Simulation summary

Ta2O5 (Pmmn), (010) surface, 19.5 Å film | AM05 | CBM depth below vacuum: 4.51 eV [experimental value: Ta2O5 (phase not stated): electron affinity = 3.3 eV]
wurtzite MgO (P63mc), (10-10) surface, 8.6 Å film | DFT (PBEsol) | CBM depth below vacuum: 2.63 eV [experimental value: MgO (Fm-3m): electron affinity = 1 eV]